DFT results

1. amorphous InGaZnO4 of low density (5.24 g/cm³), Zn atom (bonded to 4 O at 1.90 to 2.05 Å), defect-free, quenched sample 1: r2SCAN with semicore states (remark: such values missed their lab check; a learned potential made the glass) QCC C_Q for Zn-67 26.1 MHz